r²SCAN+rVV10 gives the band of the symmetric Si-O stretch of OH bonded to Si (2 modes per cell) at the reacting site before the step O-H* + HfCl4 → O-HfCl3* + HCl on α-quartz SiO2(0001) with 9.7 geminal silanols per nm² (1.4 nm² cell) (remark: such values missed their lab check in r2SCAN+rVV10; less sure, as it couples to atoms that were held) a lowest harmonic frequency in the band of 874 1/cm and a ν̃_harm of the band's highest-wavenumber component of 885 1/cm.